DFT (r2SCAN) gives Sr2ZrO4 (Pbam) a centre of the most intense infrared absorption band of 219 cm^-1, an IR intensity of the most intense mode of 1616 km/mol, a total IR intensity of 5895 km/mol and a largest ω<sub>LO</sub> among the polar modes of 629 cm^-1.

DFT (r2SCAN) gives Cr4SnS8 (F-43m) (at 300 K) a cubic anharmonic force as a percentage of the harmonic force at classical thermal displacements of 17, a percent of heat-carrying phonon scattering due to four-phonon processes of 5 and a percentage contribution of tunneling to thermal conductivity of 1.